formula, system, method, remark, ⁶⁷Zn isotropic hyperfine parameter A_iso [MHz], ⁶⁷Zn hyperfine principal value (smallest in magnitude) [MHz], zinc-67 principal hyperfine parameter A of intermediate magnitude [MHz], ⁶⁷Zn hyperfine tensor eigenvalue of greatest magnitude [MHz]
amorphous InGaZnO4 of low density (4.75 g/cm³), "Zn atom (neighbours O at 1.83 and 2.09 Å; H at 1.63 Å; nearest metal In at 2.76 Å; 1.63 Å from the defect) at an O vacancy holding one H (charge 0; as H on metal; the missing O was bonded to 2 In and 1 Zn; nearest metals Zn at 1.7 Å, In at 2.3 Å, In at 2.4 Å, Ga at 3.2 Å and Ga at 3.7 Å)", LAK on r2SCAN geometries, not checked against measurements; a learned potential made the glass; the isotropic part lacks core polarization; this form is never the stable one in HSE06, -7.2, 4.2, -11.9, -13.9